With HSE, we obtain for silicon-site vanadium in β-trisilicon tetranitride (P63/m) (net spin 1 μB at charge 0 and 2 μB at charge -1) (remark: such energies were too low in their lab check) a vertical PL energy, conduction band electron captured by the defect at q = 0 of 2.27 eV, a vertical electron photoionization energy of the defect in charge state -1 of 3.86 eV, a vertical emission energy for radiative capture of a hole by the defect in charge state -1 of 1.91 eV and an E_abs for hole photoemission to the valence band from q = 0 (vertical) of 3.50 eV.
Calculations on hafnium-site gold in monoclinic hafnium(IV) oxide (net spin 0 μB at charge +1 and 1 μB at charge 0, in a metastable form at charge 0) with DD-r²SCAN (remark: one charge is never the lowest (negative U); such values missed their lab check) yield a vertical PL energy, conduction band electron captured by the defect at q = +1 of 3.20 eV and a vertical electron photoionization energy of the defect in charge state 0 of 5.86 eV.
With HSE, we obtain for interstitial W in zinc-blende SiGe (F-43m) (an ordered alloy, net spin 1 μB at charge +1 and 0 μB at charge 0) (remark: such energies were too low in their lab check) a vertical PL energy, conduction band electron captured by the defect at q = +1 of 0.70 eV, a vertical electron photoionization energy of the defect in charge state 0 of 0.88 eV, a vertical emission energy for radiative capture of a hole by the defect in charge state 0 of 0.21 eV and an E_abs for hole photoemission to the valence band from q = +1 (vertical) of 0.39 eV.
With HISS, we obtain for oxygen-site phosphorus in magnesium monoxide (Fm-3m) (net spin 0 μB at charge +5 and 1 μB at charge +4) (remark: it has rearranged away from the named sites; one charge is never the lowest (negative U); an unsure charge correction; such values missed their lab check) a vertical PL energy, conduction band electron captured by the defect at q = +5 of 2.83 eV and an E_abs for hole photoemission to the valence band from q = +5 (vertical) of 4.98 eV.
With r²SCAN, we obtain for silicon-site vanadium in 4H-carborundum (on the quasi-cubic site of Si, net spin 1 μB at charge 0 and 2 μB at charge -1) (remark: such energies were too low in their lab check) a vertical PL energy, conduction band electron captured by the defect at q = 0 of 0.52 eV, a vertical electron photoionization energy of the defect in charge state -1 of 1.18 eV, a vertical emission energy for radiative capture of a hole by the defect in charge state -1 of 1.42 eV and an E_abs for hole photoemission to the valence band from q = 0 (vertical) of 2.08 eV.
Calculations on oxygen-site tellurium in monoclinic gallium sesquioxide (on the O site with 3 Ga neighbours at a mean 1.91 Å, net spin 1 μB at charge +3 and 0 μB at charge +2) with HISS (remark: one charge is never the lowest (negative U); such values missed their lab check) yield a vertical PL energy, conduction band electron captured by the defect at q = +3 of 2.14 eV and a vertical electron photoionization energy of the defect in charge state +2 of 4.61 eV.
With DD-r²SCAN, we obtain for a chlorine substitutional in c-elemental silicon (net spin 0 μB at charge +1 and 1 μB at charge 0) (remark: the spin is unsure; may be a broken-symmetry spin state; such values missed their lab check) a vertical PL energy, conduction band electron captured by the defect at q = +1 of 0.35 eV, a vertical electron photoionization energy of the defect in charge state 0 of 0.67 eV, a vertical emission energy for radiative capture of a hole by the defect in charge state 0 of 0.48 eV and an E_abs for hole photoemission to the valence band from q = +1 (vertical) of 0.80 eV.
Calculations on a sulfur substitutional in diamond-cubic germanium (net spin 0 μB at charge +2 and 1 μB at charge +1) with r²SCAN (remark: such energies were too low in their lab check) yield a vertical PL energy, conduction band electron captured by the defect at q = +2 of 0.40 eV and a vertical electron photoionization energy of the defect in charge state +1 of 0.44 eV.
With r²SCAN, we obtain for aluminum-site iridium in α-aluminum(III) oxide (net spin 1 μB at charge +1 and 0 μB at charge 0) (remark: such energies were too low in their lab check) a vertical PL energy, conduction band electron captured by the defect at q = +1 of 4.42 eV, a vertical electron photoionization energy of the defect in charge state 0 of 6.32 eV, a vertical emission energy for radiative capture of a hole by the defect in charge state 0 of 0.83 eV and an E_abs for hole photoemission to the valence band from q = +1 (vertical) of 2.73 eV.
With DD-r²SCAN, we obtain for an interstitial molybdenum atom in wurtzite gallium mononitride (net spin 2 μB at charge +4 and 3 μB at charge +3, in a metastable form at charge +4) (remark: such values missed their lab check) a vertical PL energy, conduction band electron captured by the defect at q = +4 of 2.31 eV and an E_abs for hole photoemission to the valence band from q = +4 (vertical) of 1.38 eV.
Calculations on silicon-site niobium in alpha-quartz silicon(IV) oxide (net spin 1 μB at charge 0 and 2 μB at charge -1) with HISS (remark: such values missed their lab check) yield a vertical PL energy, conduction band electron captured by the defect at q = 0 of 0.32 eV, a vertical electron photoionization energy of the defect in charge state -1 of 3.02 eV, a vertical emission energy for radiative capture of a hole by the defect in charge state -1 of 5.95 eV and an E_abs for hole photoemission to the valence band from q = 0 (vertical) of 8.66 eV.
With DD-r²SCAN, we obtain for an interstitial hydrogen atom in baddeleyite (zirconium(IV) oxide) (net spin 1 μB at charge 0 and 0 μB at charge -1, in a metastable form at charge 0) (remark: one charge is never the lowest (negative U); such values missed their lab check) a vertical PL energy, conduction band electron captured by the defect at q = 0 of 1.02 eV and a vertical electron photoionization energy of the defect in charge state -1 of 4.68 eV.
With r²SCAN, we obtain for S on O's site in bixbyite In2O3 (Ia-3) (net spin 1 μB at charge +1 and 0 μB at charge 0) (remark: one charge is never the lowest (negative U); such energies were too low in their lab check) a vertical PL energy, conduction band electron captured by the defect at q = +1 of 0.22 eV.
Calculations on an arsenic monovacancy complexed with gallium-site silicon in cubic gallium monoarsenide (net spin 0 μB at charge +2 and 1 μB at charge +1, in a metastable form at charge +2) with HISS (remark: one charge is never the lowest (negative U); the pair isn't bound at some charges; such values missed their lab check) yield a vertical PL energy, conduction band electron captured by the defect at q = +2 of 0.46 eV and an E_abs for hole photoemission to the valence band from q = +2 (vertical) of 1.25 eV.
Calculations on an oxygen monovacancy in ordered Hf0.5Zr0.5O2 (Pc) (on the O site with 2 Hf + 1 Zr neighbours at a mean 2.11 Å, net spin 0 μB at charge +2 and 1 μB at charge +1) with r²SCAN (remark: the host also self-traps holes; such energies were too low in their lab check) yield a vertical emission energy for radiative capture of a hole by the defect in charge state +1 of 1.85 eV and an E_abs for hole photoemission to the valence band from q = +2 (vertical) of 4.03 eV.
With HISS, we obtain for an interstitial carbon atom in wurtzite aluminium nitride (net spin 1 μB at charge -1 and 0 μB at charge -2, in a metastable form at charge -2) (remark: such values missed their lab check) a vertical PL energy, conduction band electron captured by the defect at q = -1 of 0.21 eV, a vertical electron photoionization energy of the defect in charge state -2 of 2.51 eV, a vertical emission energy for radiative capture of a hole by the defect in charge state -2 of 4.11 eV and an E_abs for hole photoemission to the valence band from q = -1 (vertical) of 6.41 eV.